Calculated properties

Compound, Space group, Method, Result
Al4 Ga1 In1 N6, "Cm, #8", GGA-PBEsol, Ga–neighbour distance averaged over the 4 closest atoms 1.977 Å; Al–neighbour distance averaged over the 4 closest atoms 1.903 Å
In4AlGa3S4Se4, Pm, PBE+D3(BJ), Ga–neighbour distance averaged over the 4 closest atoms 2.482 Å; Al–neighbour distance averaged over the 4 closest atoms 2.437 Å
Al1 Ga1 In3 N5, "Cm, #8", GGA-PBEsol, Ga–neighbour distance averaged over the 4 closest atoms 1.971 Å; Al–neighbour distance averaged over the 4 closest atoms 1.924 Å
In2Ga2AlPAs4, Cm, r²SCAN, Ga–neighbour distance averaged over the 4 closest atoms 2.454 Å; In–neighbour distance averaged over the 4 closest atoms 2.611 Å
Al1 Ga3 N4, "Pm, #6", GGA-PBEsol, Ga–neighbour distance averaged over the 4 closest atoms 1.947 Å
In5GaAl4P4As6, Pm, GGA-PBEsol, Ga–neighbour distance averaged over the 4 closest atoms 2.439 Å; In–neighbour distance averaged over the 4 closest atoms 2.572 Å
InGa5AsSb5, Cm, r²SCAN, Ga–neighbour distance averaged over the 4 closest atoms 2.630 Å; In–neighbour distance averaged over the 4 closest atoms 2.788 Å
Ga1 In1 N3 Sc1, "Cm, #8", GGA-PBEsol, Ga–neighbour distance averaged over the 4 closest atoms 1.994 Å; Sc–neighbour distance averaged over the 4 closest atoms 2.091 Å
Cd1 Ga4 O8 Zn1, "C2/m, #12", GGA-PBE, Ga–neighbour distance averaged over the 4 closest atoms 1.972 Å
As2 Ga2 In2 P1 Sb1, "Pmm2, #25", GGA-PBEsol, Ga–neighbour distance averaged over the 4 closest atoms 2.509 Å
AlGaP2O8, C2, GGA-PBEsol, Ga–neighbour distance averaged over the 4 closest atoms 1.827 Å; Al–neighbour distance averaged over the 4 closest atoms 1.743 Å
Al1 Bi2 Ga3 P1 Sb1, "Cm, #8", GGA-PBEsol, Ga–neighbour distance averaged over the 4 closest atoms 2.623 Å; Al–neighbour distance averaged over the 4 closest atoms 2.632 Å
KNaAlGaTe4, I222, GGA-PBEsol, Ga–neighbour distance averaged over the 4 closest atoms 2.651 Å
Be1 Ga2 O4, "P2₁/m, #11", GGA-PBE, Ga–neighbour distance averaged over the 4 closest atoms 1.860 Å
Al1 As1 Ga1 In1 Sb2, "Cm, #8", GGA-PBE, Ga–neighbour distance averaged over the 4 closest atoms 2.632 Å; In–neighbour distance averaged over the 4 closest atoms 2.770 Å
In2GaAlO6, Cm, GGA-PBEsol, Ga–neighbour distance averaged over the 4 closest atoms 1.850 Å; In–neighbour distance averaged over the 4 closest atoms 2.148 Å
In3Al2GaN6, Cm, GGA-PBE, Ga–neighbour distance averaged over the 4 closest atoms 2.007 Å; Al–neighbour distance averaged over the 4 closest atoms 1.932 Å
Al1 Ga1 N3 Y1, "Cm, #8", GGA-PBE, Ga–neighbour distance averaged over the 4 closest atoms 1.970 Å
Ga1 N2 O1 P1, "Cm, #8", GGA-PBEsol, Ga–neighbour distance averaged over the 4 closest atoms 1.887 Å
Al2 As4 Ga1 In3 P2, "P1, #1", GGA-PBEsol, Ga–neighbour distance averaged over the 4 closest atoms 2.442 Å
InGa2Al3Sb6, C2, GGA-PBE, Ga–neighbour distance averaged over the 4 closest atoms 2.695 Å; In–neighbour distance averaged over the 4 closest atoms 2.842 Å
Al2 Ga1 In5 P3 Sb5, "Pm, #6", r²SCAN, Ga–neighbour distance averaged over the 4 closest atoms 2.585 Å; Al–neighbour distance averaged over the 4 closest atoms 2.596 Å
InGaAl2O6, Cm, GGA-PBEsol, Ga–neighbour distance averaged over the 4 closest atoms 1.845 Å; In–neighbour distance averaged over the 4 closest atoms 2.120 Å
Al1 As4 Ga5 Sb2, "P1, #1", r²SCAN, Ga–neighbour distance averaged over the 4 closest atoms 2.525 Å
Al1 Ga1 O3, "Cm, #8", GGA-PBEsol, Ga–neighbour distance averaged over the 4 closest atoms 1.898 Å
Al2 As1 Ga2 Sb3, "Pm, #6", GGA-PBEsol, Ga–neighbour distance averaged over the 4 closest atoms 2.607 Å
Al1 Ga1 N2, "Cm, #8", GGA-PBE, Ga–neighbour distance averaged over the 4 closest atoms 1.971 Å
ScGaO3, C2/m, GGA-PBEsol, Ga–neighbour distance averaged over the 4 closest atoms 1.858 Å
Al1 Ga2 In1 O6, "Cm, #8", GGA-PBEsol, Ga–neighbour distance averaged over the 4 closest atoms 1.921 Å
Al1 As1 Ga1 In2 P3, "Pm, #6", GGA-PBE, Ga–neighbour distance averaged over the 4 closest atoms 2.453 Å; Al–neighbour distance averaged over the 4 closest atoms 2.440 Å
AlGaAs2, Cm, DFT-LDA, Ga–neighbour distance averaged over the 4 closest atoms 2.442 Å; Al–neighbour distance averaged over the 4 closest atoms 2.437 Å
Al2 Ga1 N3, "Cm, #8", GGA-PBEsol, Ga–neighbour distance averaged over the 4 closest atoms 1.946 Å